non-crystalline In-Ga oxide of metal composition In:Ga = 3:1, In atom (neighbours O at 2.12, 2.14, 2.15, 2.19 and 2.56 Å; H at 1.82 Å; nearest metal In at 3.13 Å; 1.82 Å from the defect) at interstitial H (charge -1; as H on metal; nearest metals In at 1.8 Å, In at 1.9 Å, Ga at 3.1 Å, In at 3.2 Å and In at 3.4 Å)
functional: LAK ΔSCF on r2SCAN geometries
remark: not checked against measurements; a learned potential made the glass; usually not the lowest form at this charge; includes a lasting rearrangement of the glass; without the cell's charged background, about 0.2 eV higher per unit of positive charge
In 3d binding energy relative to the average for indium in the defect-free film: -0.15 eV

InGaZnO4 (amorphous, low density, 5.24 g/cm³), In atom (with a share of the trapped electrons; neighbours O at 2.13, 2.29 and 2.50 Å; nearest metal Zn at 3.02 Å; 3.78 Å from the defect) at interstitial H (charge -1; as a hydroxyl; nearest metals Zn at 2.5 Å, In at 2.7 Å, In at 2.9 Å, Zn at 3.0 Å and In at 3.4 Å)
functional: r2SCAN ΔSCF
remark: not checked against measurements; a learned potential made the glass; the structure isn't a minimum in HSE06; it may ionize in a larger cell; metals trap two of the electrons, and in HSE06 such forms are almost never as stable as charge +1; without the cell's charged background, about 0.2 eV higher per unit of positive charge
In 3d binding energy relative to the average for indium in the defect-free film: -1.25 eV

amorphous In-Ga-Zn-O (In:Ga:Zn = 3:1:2), metal atom (of those within 4 Å) whose 1s level changes most at an O vacancy (charge +2)
functional: LAK ΔSCF on r2SCAN geometries
remark: not checked against measurements; a learned potential made the glass; without the cell's charged background, about 0.2 eV higher per unit of positive charge; some sites include a lasting rearrangement of the glass
In 3d ⟨ΔEb⟩ over 12 In sites (zero at the mean In binding energy of the film without defects): 0.50 eV
lowest In 3d chemical shift from the mean indium binding energy in the defect-free film (12 sites where the atom is indium): -0.04 eV
In 3d core-level binding energy shift relative to the In average in the defect-free film (maximum over 12 sites where the atom is In): 0.86 eV
ΔEB(In 3d) relative to the In average in the defect-free film (mean of the 4 sites coordinated to 4 O): 0.67 eV
ΔEB(In 3d) relative to the In average in the defect-free film (mean of the 8 sites coordinated to 5 O): 0.41 eV
Zn 2p ⟨ΔEb⟩ over 9 Zn sites (zero at the mean Zn binding energy of the film without defects): 0.61 eV

amorphous In-Ga-Zn-O (In:Ga:Zn = 4:1:1), In atom (neighbours O at 2.12, 2.14, 2.15 and 2.15 Å; H at 1.81 Å; nearest metal In at 3.17 Å; 1.81 Å from the defect) at interstitial H (charge -1; as H on metal; nearest metals In at 1.8 Å, In at 2.0 Å, In at 2.4 Å, In at 3.2 Å and In at 3.6 Å)
functional: r2SCAN ΔSCF
remark: not checked against measurements; a learned potential made the glass; the structure isn't a minimum in HSE06; usually not the lowest form at this charge; includes a lasting rearrangement of the glass; without the cell's charged background, about 0.2 eV higher per unit of positive charge
In 3d binding energy relative to the average for indium in the defect-free film: 0.17 eV

InP, H–vacancy complex (H_{i}–Va_{In}), charge -2, atom: In with 4 P at 2.52 to 2.60 Å, 4.1 Å from the defect
functional: r2SCAN ΔSCF
remark: such values missed their lab check, which had only other elements; one k-point can split like atoms by about 0.3 eV
EB(In 3d) − EB(In 3d, perfect crystal): -0.64 eV
initial-state component of the indium 3d XPS chemical shift, referenced to the defect-free host: -0.63 eV
final-state contribution to the In 3d core-level shift relative to the perfect crystal: -0.01 eV

amorphous In2O3, In atom (neighbours O at 2.04, 2.14, 2.18, 2.19 and 2.20 Å; nearest metal In at 3.23 Å; 2.89 Å from the defect) at interstitial H (charge +1; as a hydroxyl; nearest metals In at 2.5 Å, In at 2.5 Å, In at 2.7 Å, In at 2.8 Å and In at 2.9 Å)
functional: HSE06 ΔSCF on r2SCAN geometries
remark: not checked against measurements; a learned potential made the glass; without the cell's charged background, about 0.2 eV higher per unit of positive charge
In 3d binding energy relative to the average for indium in the defect-free film: 0.59 eV

non-crystalline In-Zn oxide of metal composition In:Zn = 2:1, In atom (neighbours O at 2.10, 2.14, 2.18, 2.30 and 2.50 Å; H at 1.83 Å; nearest metal In at 3.17 Å; 1.83 Å from the defect) at an O vacancy holding two H (charge +2; as one H on metal and a hydroxyl; the missing O was bonded to 4 In; nearest metals In at 2.1 Å, In at 2.2 Å, In at 2.7 Å, In at 3.1 Å and In at 3.5 Å)
functional: HSE06 ΔSCF on r2SCAN geometries
remark: not checked against measurements; a learned potential made the glass; without the cell's charged background, about 0.2 eV higher per unit of positive charge
In 3d binding energy relative to the average for indium in the defect-free film: 0.02 eV

amorphous In-Ga-Zn-O (In:Ga:Zn = 5:1:3), metal with a share of the trapped electrons at interstitial H (charge -1; with two electrons trapped on metals)
functional: LAK ΔSCF on r2SCAN geometries
remark: not checked against measurements; a learned potential made the glass; without the cell's charged background, about 0.2 eV higher per unit of positive charge; most sites may ionize in a larger cell; some sites aren't minima in HSE06; most sites include a lasting rearrangement of the glass; most sites are probably less stable than at charge +1
In 3d ⟨ΔEb⟩ over 21 In sites (zero at the mean In binding energy of the film without defects): -0.38 eV
lowest In 3d chemical shift from the mean indium binding energy in the defect-free film (21 sites where the atom is indium): -0.90 eV
In 3d core-level binding energy shift relative to the In average in the defect-free film (maximum over 21 sites where the atom is In): 0.07 eV
ΔEB(In 3d) relative to the In average in the defect-free film (mean of the 4 sites coordinated to 3 O): -0.37 eV
ΔEB(In 3d) relative to the In average in the defect-free film (mean of the 12 sites coordinated to 4 O): -0.40 eV
ΔEB(In 3d) relative to the In average in the defect-free film (mean of the 5 sites coordinated to 5 O): -0.32 eV

non-crystalline In-Zn oxide of metal composition In:Zn = 5:1, In atom (neighbours O at 2.07, 2.09, 2.11, 2.11 and 2.23 Å; nearest metal Zn at 3.10 Å), pristine, quenched model 2
functional: HSE06 ΔSCF on r2SCAN geometries
remark: not checked against measurements; a learned potential made the glass
In 3d binding energy relative to the average for indium in the defect-free film: 0.05 eV

amorphous Al2O3 on amorphous InGaZnO4, In atom (bonded to 5 O at 2.12 to 2.35 Å and 1 N at 2.26 Å; bonded to the added N; 1.0 Å into the amorphous InGaZnO4 from the interface) at an O vacancy with added NH (charge +2; 1.4 Å into the amorphous InGaZnO4 from the interface) in a stack
functional: PBEsol ΔSCF on HSE06 geometries
remark: atoms' shifts narrowly missed their lab check; one small model of the interface; includes a wider rearrangement of the stack; the passivant doesn't stay bonded at the defect
In 3d chemical shift relative to the same atom in the absence of the defect: 0.22 eV
In 3d core-level shift in the initial-state approximation, with respect to the same atom in the absence of the defect: 0.27 eV
In 3d ΔBE, final-state part (with defect minus without, same atom): -0.05 eV

non-crystalline In-Zn oxide of metal composition In:Zn = 1:1, In atom (neighbours O at 2.13, 2.16, 2.27 and 2.28 Å; H at 1.79 Å; nearest metal Zn at 3.11 Å; 1.79 Å from the defect) at an O vacancy holding one H (charge +1; as H on metal; the missing O was bonded to 2 In and 1 Zn; nearest metals In at 2.0 Å, Zn at 2.1 Å, In at 2.2 Å, In at 3.1 Å and Zn at 3.7 Å)
functional: HSE06 ΔSCF on r2SCAN geometries
remark: not checked against measurements; a learned potential made the glass; without the cell's charged background, about 0.2 eV higher per unit of positive charge
In 3d binding energy relative to the average for indium in the defect-free film: 0.65 eV

Si, In–C complex (In_{Si}–C_{Si}), charge -1, atom: In with 1 C at 2.31 Å and 3 Si at 2.56 Å, part of the defect
functional: r2SCAN ΔSCF
remark: such values missed their lab check, which had only other elements; one k-point can split like atoms by about 0.3 eV
In 3d core-level shift with respect to In_Si in the -1 charge state: 0.37 eV
initial-state contribution to the In 3d core-level shift relative to substitutional In on the Si site in charge state -1: 0.23 eV
final-state screening term in ΔEB(In 3d) relative to In_Si(q = -1): 0.14 eV

amorphous In-Ga-Zn-O (In:Ga:Zn = 2:1:1), In atom (neighbours O at 2.16, 2.16, 2.22 and 2.34 Å; H at 1.74 Å; nearest metal In at 3.15 Å; 1.74 Å from the defect) at an O vacancy holding one H (charge +1; as H on metal; the missing O was bonded to 1 In and 2 Ga; nearest metals In at 1.9 Å, Ga at 2.4 Å, Ga at 2.7 Å, Zn at 3.2 Å and Zn at 3.3 Å)
functional: HSE06 ΔSCF on r2SCAN geometries
remark: not checked against measurements; a learned potential made the glass; without the cell's charged background, about 0.2 eV higher per unit of positive charge
In 3d binding energy relative to the average for indium in the defect-free film: 0.00 eV

Al2O3 on As-terminated In0.5Ga0.5As(001), In atom (bonded to 4 As at 2.61 to 2.62 Å; 8.4 Å into the In0.5Ga0.5As from the interface) in a stack
functional: r2SCAN ΔSCF on HSE06 geometries
remark: atoms' shifts narrowly missed their lab check; one small model of the interface; the alloy is an ordered stand-in
ΔBE(In 3d) vs. the In0.5Ga0.5As interior mean: 0.00 eV

non-crystalline In-Zn oxide of metal composition In:Zn = 1:2, In atom (with a share of the trapped electrons; neighbours O at 2.07, 2.18 and 2.22 Å; nearest metal In at 2.84 Å; 1.69 Å from the defect) at an O vacancy (charge 0; the missing O was bonded to 4 In; nearest metals In at 1.7 Å, In at 1.8 Å, In at 2.5 Å, Zn at 2.9 Å and In at 2.9 Å)
functional: LAK ΔSCF on r2SCAN geometries
remark: not checked against measurements; a learned potential made the glass; includes a lasting rearrangement of the glass
In 3d binding energy relative to the average for indium in the defect-free film: -0.15 eV

amorphous In-Ga-Zn-O (In:Ga:Zn = 2:1:3), In atom (with a share of the trapped electrons; neighbours O at 2.08, 2.09, 2.34 and 2.46 Å; nearest metal Ga at 2.62 Å; 2.65 Å from the defect) at interstitial H (charge -1; as a hydroxyl; nearest metals Zn at 2.4 Å, Zn at 2.5 Å, In at 2.6 Å, In at 2.6 Å and In at 2.7 Å)
functional: LAK ΔSCF on r2SCAN geometries
remark: not checked against measurements; a learned potential made the glass; metals trap two of the electrons, and in HSE06 such forms are almost never as stable as charge +1; includes a lasting rearrangement of the glass; without the cell's charged background, about 0.2 eV higher per unit of positive charge
In 3d binding energy relative to the average for indium in the defect-free film: -0.02 eV